DFT results

Q: What does r2SCAN+rVV10 give for Sb₂Te₃ (R-3m) (tetradymite structure, tensile loading in the [0001] direction, all other stress components relaxed to zero)?
A: The min. Sb-Te distance at max. stress (neighbors defined at zero strain) is 3 Å and the longest Sb-Te distance at maximum stress among pairs that are neighbours in the undeformed lattice is 3.18 Å.